DFT results

Compound; Space group; System; Method; Remark; Result
transition state of the first step of aqueous silicon–nitrogen bond cleavage by OH⁻ in the silicon nitride model compound Si(NH2)3–NH2; -; "1 further explicit water, etchant at 1 mol/L, associative path; at this point: Si-O forms"; ωB97M-V/SMD//B3LYP-D4; -; "Wiberg bond order between the central Si and the leaving N 0.76; IAO charge on the central Si atom 1.70 e; IAO-derived partial atomic charge on the N being displaced -1.06 e; bond order (Wiberg) of the nascent Si–O bond 0.19"
HZO; Pc, no. 7; Sc–F complex (Sc_Hf–F_O), polar orthorhombic phase, Hf and Zr in alternate (001) planes, charge -1, spin 1/2, on the O site with 2 Hf and 1 Zr at a mean 2.11 Å, about C1 symmetry, nucleus: Zr with 7 O at 2.02 to 2.30 Å, 3.52 Å from the atom with the most spin; HSE06 hybrid DFT; -; "Voronoi spin population of the atom 0.006 electrons; s contribution to the site's PAW-sphere spin magnetisation 0.002 electrons; atomic d spin population ρd (PAW sphere) 0.005 electrons"
an extra C atom in amorphous Ru80P20; -; mean over cells, at the most stable site; r2SCAN meta-GGA; a learned potential made the glass; "distance from C to the nearest host atom 2.00 Å; C coordination number 6"
silicon; -; Bi–vacancy pair (E center) (V_Si–Bi_Si), lowest-energy structure taken separately for each charge; DD-r²SCAN; the spin is unsure; "relaxation volume ΔV_rel of the -1 charge state, Fermi energy at the valence band edge -1.0 Å^3; ΔV_rel (q = -1, EF = EC) 1.7 Å^3; formation energy shift per percent of tensile biaxial (001) strain, q = -1, at EF = EV 8 meV/%; strain derivative of the defect formation energy for uniaxial stress along [110] (tensile strain positive), charge state -1, EF at the VBM, minimum over defect orientations 1 meV/%; max. dE_f/dε over orientations (uniaxial stress ∥ [110], tensile ε > 0, q = -1, EF = E_VBM) 7 meV/%"
bixbyite In2O3; Ia-3; vanadium (V, which isn't a vacancy) on In's site, charge 0, spin 1, on the In site with 6 O at a mean 2.19 Å, about C2 symmetry, nucleus: In with 6 O at 2.14 to 2.23 Å, 3.33 Å from the atom with the most spin, mean of 2 alike; DD-PBE0 on HSE06 geometries; -; Voronoi spin population of the atom 0.005 electrons
hydroxylated monoclinic HfO2(-111), with 2.3 terminal OH and 2.3 bridging OH per nm²; -; Cl atom (bonded to Hf of the surface) of intact adsorbed SiMe2Cl2, coverage 0.76 per nm²; r²SCAN on r²SCAN+rVV10 geometries; "partly dissociated, with a bond stretched by over 18%; at best metastable, as a reacted form is lower"; "atoms-in-molecules (AIM) charge on Cl in the ground state -0.72 e; Bader charge on core-ionised Cl, counting the hole's positive charge 0.01 e; Bader electron gain ΔN of the adsorbate in response to core ionization (overestimates the transferred charge) 0.17"
cubic BAs; F-43m; Ti on B's site, charge -1, 2 unpaired electrons, Ti relaxed off the site, like an interstitial beside a vacancy, no free-carrier scattering, 1e20 defects/cm³; r²SCAN + T-matrix and Boltzmann transport; "this method missed its lab check on dopants that give free carriers; leaves out scattering by the defect's spin or reorientation"; "⟨τph-def⁻¹⟩ at 1.5 THz (mass difference only) 0.059 ns⁻¹; ⟨τph-def⁻¹⟩ at 2 THz (mass difference only) 0.21 ns⁻¹; ⟨τph-def⁻¹⟩ at 3 THz (mass difference only) 1.5 ns⁻¹; ⟨τph-def⁻¹⟩ at 4 THz (mass difference only) 9.8 ns⁻¹; ⟨τph-def⁻¹⟩ at 6 THz (mass difference only) 12 ns⁻¹; ⟨τph-def⁻¹⟩ at 8 THz (mass difference only) 4.6 ns⁻¹"
amorphous Si3N4 with 4.3 NH2 and 4.3 NH per nm²; -; reaction N-H* + SiH3(NiPr2) → N-SiH3* + HNiPr2 (first ligand exchange), 1.16 nm² supercell; r²SCAN+rVV10; "this method missed its lab check on barriers; its edge-sharing tetrahedra may be unusually reactive; one patch of a glass that a learned potential made"; "energy barrier relative to the adsorbed reactants 1.20 eV; saddle-point energy relative to the reactant asymptote 0.50 eV; reverse activation energy relative to the adsorbed products 1.43 eV; overall Ea (max. rise from any state to a later state, incl. desorption) 1.20 eV"
bare Ru(0001); -; "band of the umbrella of CH3 bonded to N (mixed with the antisymmetric deformation of CH3 bonded to N; 2 modes per cell) at the reacting site before the step NMe2* → NMe* + CH3* (earlier: NMe2 is adsorbed alone), 1.0 nm² cell"; r²SCAN+rVV10; -; weight of the assigned motion in the band 78 %
magnesium aluminate spinel; Fd-3m, no. 227; Pt interstitial (Pt_i); DD-RSH-CAM; the guest may have taken a host atom's site; Pt–O nearest-neighbour bond length for charge +4 1.97 Å
a Si dangling bond (backed by three Si) near the interface of SiO2 on Si(001); -; 0.7 Å into the Si from interface 2, total charge 0, reaction: Si-H + H2O → Si-OH + H2; r²SCAN + harmonic transition-state theory; "one path at one site in one model; only H's modes are counted; no tunnelling; not checked against measurements"; "H/D KIE for the forward step at 125 °C 4.6; H/D KIE for the forward step at 400 °C 2.7; KIE (kH/kD) of the reverse reaction at 125 °C 2.0; KIE (kH/kD) of the reverse reaction at 400 °C 2.0"
an extra W atom in organosilicate glass (SiCOH) with one methyl group to three Si; -; charge +1, mean over cells' lowest sites; r2SCAN meta-GGA; "this method missed its lab check; the glass is a bond-switching model"; separation of the tungsten atom from its closest neighbor 1.68 Å
gallium arsenide; -; Sn–O complex (Sn_Ga–O_As), charge +1, spin 1/2, about C3v symmetry, nucleus: Ga with 4 As at 2.44 to 2.47 Å, 4.15 Å from the atom with the most spin, mean of 3 alike; HSE06 hybrid DFT; "this charge is never the stable one; the isotropic part lacks core polarization"; "⁶⁹Ga principal hyperfine coupling constant (smallest in magnitude) 18.0 MHz; gallium-69 hyperfine parameter along the principal axis of second-strongest coupling 19.1 MHz; largest-magnitude principal value of the ⁶⁹Ga hyperfine tensor 38.3 MHz"
a single Zr adatom at a B step (with a triangular microfacet) of Zr(0001); -; -; transition-state theory on RPBE with PBEsol's prefactor; "the same calculation in r2SCAN+rVV10 missed its lab check on barriers; the program warned about an electronic state; the slab's magnetism may be an artefact; the prefactor is assumed, and may be tenfold off"; "interlayer mass-transport rate per path, exchange mechanism, downward, at 25 °C 9.4e+08 s⁻¹; interlayer mass-transport rate per path, exchange mechanism, downward, at 100 °C 4e+09 s⁻¹; interlayer mass-transport rate per path, exchange mechanism, downward, at 250 °C 2.1e+10 s⁻¹; interlayer mass-transport rate per path, exchange mechanism, downward, at 400 °C 5.2e+10 s⁻¹"
bare Ni(111) surface; -; ordered monolayer of the phosphonic acid C2H7O3P (R-PO(OH)2 → RPO3H* + ½ H2, R = ethyl), 3.85 molecules per square nanometre, with 1 in the computational cell; rev-vdW-DF2; -; "number of adsorbate–surface bonds averaged over the molecules 2 per molecule; mean molecule–substrate oxygen–nickel bond distance 1.97 Å"
SiH3SiH2 on Si-terminated tetragonal WSi2(112) with 8.0 preadsorbed Cl atoms per nm²; -; surface cell area 1.24 nm²; optB88-vdW//rev-vdW-DF2; "the same calculation in rev-vdW-DF2 missed its lab check on clean surfaces; the surface itself rearranges; the layer rearranges into a higher form than its reference, and a lower one may exist; the layer has a lower arrangement that the search missed; may include a further rebuilding of the surface"; "formation energy relative to SiH4(g) and H2(g) 0.17 eV; adsorption energy penalty vs. the clean surface (positive = weaker binding) 1.15 eV"